Simulation summary

HSE06 ΔSCF on r2SCAN geometries gives a Zn atom (neighbours O at 1.90, 1.95, 2.01 and 2.11 Å; nearest metal Zn at 3.18 Å; 3.47 Å from the defect) at interstitial H (charge +1; as a hydroxyl; nearest metals Ga at 2.5 Å, Zn at 2.5 Å, Zn at 2.8 Å, Ga at 3.0 Å and Zn at 3.3 Å) in Ga-Zn-O in the amorphous phase (Ga:Zn at. ratio 1:2) (remark: not checked against measurements; a learned potential made the glass; includes a lasting rearrangement of the glass; without the cell's charged background, about 0.2 eV higher per unit of positive charge) a Zn 2p core-level binding energy shift relative to the Zn average in the defect-free film of -0.16 eV. r2SCAN ΔSCF gives a Zn atom (with a share of the trapped electrons; neighbours O at 1.97, 2.00 and 2.07 Å; nearest metal Zn at 2.51 Å; 1.81 Å from the defect) at an O vacancy (charge 0; the missing O was bonded to 4 Zn; nearest metals Zn at 1.6 Å, Zn at 1.8 Å, Zn at 1.8 Å, Zn at 2.2 Å and Zn at 2.7 Å) in In-Zn-O in the amorphous phase (In:Zn at. ratio 1:5) (remark: not checked against measurements; a learned potential made the glass; it may ionize in a larger cell) a Zn 2p core-level binding energy shift relative to the Zn average in the defect-free film of -0.12 eV. HSE06 ΔSCF on r2SCAN geometries predicts that a Zn atom (neighbours O at 1.90, 1.97, 2.00 and 2.11 Å; nearest metal In at 3.00 Å) in In-Zn-O in the amorphous phase (In:Zn at. ratio 5:1) (defect-free quenched configuration #6) (remark: not checked against measurements; a learned potential made the glass) has a Zn 2p core-level binding energy shift relative to the Zn average in the defect-free film of -0.12 eV. r2SCAN ΔSCF on HSE06 geometries predicts that an added Zn atom (bonded to 4 O at 1.92 to 2.11 Å; 2.1 Å into the amorphous Al2O3 from the interface) at Zn on Al's site (charge -1; 2.1 Å into the amorphous Al2O3 from the interface) in a stack of amorphous Al2O3 on amorphous InGaZn4O7 (remark: atoms' shifts narrowly missed their lab check; one small model of the interface; includes this model's interface dipole) has a Zn 2p binding energy shift relative to the average inside the defect-free amorphous InGaZn4O7 of -0.27 eV. r2SCAN ΔSCF predicts that a Zn atom (neighbours O at 1.93, 1.93, 1.95 and 2.07 Å; nearest metal Zn at 2.71 Å; 2.78 Å from the defect) at interstitial H (charge +1; as a hydroxyl; nearest metals In at 2.7 Å, In at 2.8 Å, Zn at 2.8 Å, Zn at 2.8 Å and Ga at 3.1 Å) in amorphous phase of In-Ga-Zn-O with 2:1:3 cation stoichiometry (remark: not checked against measurements; a learned potential made the glass; includes a lasting rearrangement of the glass; without the cell's charged background, about 0.2 eV higher per unit of positive charge) has a Zn 2p core-level binding energy shift relative to the Zn average in the defect-free film of 0.06 eV. r2SCAN ΔSCF gives a Zn atom (with a share of the trapped electrons; neighbours O at 1.99, 2.02 and 2.26 Å; nearest metal Ga at 2.41 Å; 2.09 Å from the defect) at an O vacancy (charge 0; the missing O was bonded to 2 Ga and 2 Zn; nearest metals Zn at 2.1 Å, Ga at 2.2 Å, Ga at 2.2 Å, Zn at 2.3 Å and Ga at 3.5 Å) in Ga-Zn-O in the amorphous phase (Ga:Zn at. ratio 2:1) (remark: not checked against measurements; a learned potential made the glass) a Zn 2p core-level binding energy shift relative to the Zn average in the defect-free film of 0.03 eV. HSE06 ΔSCF gives a Zn atom (bonded to 4 O at 1.94 to 2.04 Å; 3.0 Å from the defect's centre; 6.7 Å into the amorphous InGaZnO4 from the other interface) at an O vacancy with added 2 H (charge +4; 6.3 Å into the amorphous InGaZnO4 from the interface) in a stack of amorphous InGaZnO4 capped with amorphous Al2O3 (remark: atoms' shifts narrowly missed their lab check; one small model of the interface; includes a wider rearrangement of the stack; an unsure alignment; the passivant doesn't stay bonded at the defect) a Zn 2p core-level shift relative to the same atom in the defect-free structure of 0.84 eV. r2SCAN ΔSCF gives a Zn atom (with a share of the trapped electrons; neighbours O at 1.94, 2.01 and 2.16 Å; nearest metal Ga at 2.53 Å; 1.73 Å from the defect) at an O vacancy with one H 2.5 Å away (charge -1; as H on metal; the missing O was bonded to 1 Ga and 2 Zn; the metals nearest to the vacant site are Ga at 1.6 Å, Zn at 1.7 Å, Zn at 2.2 Å, Ga at 2.9 Å and Ga at 3.3 Å) in Ga-Zn-O in the amorphous phase (Ga:Zn at. ratio 1:1) (remark: not checked against measurements; a learned potential made the glass; metals trap two of the electrons; without the cell's charged background, about 0.2 eV higher per unit of positive charge) a Zn 2p core-level binding energy shift relative to the Zn average in the defect-free film of -0.19 eV.